{"formula": "Sc6RuSb2", "sg": "P-62m", "xc": "DFT-r2SCAN", "n(Sc 3d) per atom summed over filled states": 1.8, "scandium 3d band centre (filled states only, Fermi level at zero) [eV]": -1.73, "n(Ru 4d) per atom summed over filled states": 7.5, "ruthenium 4d band centre (filled states only, Fermi level at zero) [eV]": -2.45, "n(Sb 5s) per atom summed over filled states": 1.6, "antimony 5s band centre (filled states only, Fermi level at zero) [eV]": -10.08}
{"formula": "RbNaCuBr4", "sg": "P-1", "xc": "r2SCAN+rVV10", "splitting between the top valence band and the next same-spin band [eV]": 0.00}
{"formula": "Sr3In2O6", "sg": "I4/mmm", "xc": "DFT-r2SCAN", "me* (DOS) [m0]": 0.36, "Nc at 300 K [cm⁻³]": 5.5e+18, "ΔE to next CB [eV]": 1.95, "hole eff. mass [m0]": 0.93, "density of states effective mass of holes [m0]": 2.0, "effective density of states at the valence band edge at 300 K [cm⁻³]": 7.2e+19}
{"formula": "La5AuGa4", "sg": "P4/mmm", "xc": "DFT-r2SCAN", "Im ε_inter at ħω = 0.5 eV": 55, "Im ε_inter at ħω = 0.75 eV": 40, "Im ε_inter at ħω = 1 eV": 46, "Im ε_inter at ħω = 1.25 eV": 46, "Im ε_inter at ħω = 1.5 eV": 34, "Im ε_inter at ħω = 2 eV": 22}